Simulation summary

a-InGaZnO$_4$ obtained at a quenching rate of 270 K ps⁻¹, In atom (bonded to 6 O; 3.98 Å from the defect) at an O vacancy (charge +2; the missing O was bonded to 2 In and 2 Zn; nearest metals In at 2.2 Å, In at 2.4 Å, Zn at 2.7 Å, Zn at 2.9 Å and Zn at 3.1 Å); HSE06 on r²SCAN geometries (remark: such values missed their lab check, which had only other elements; a learned potential made the glass; the sign means little, as η is near 1); ¹¹⁵In nuclear quadrupole coupling constant (C_Q): -277 MHz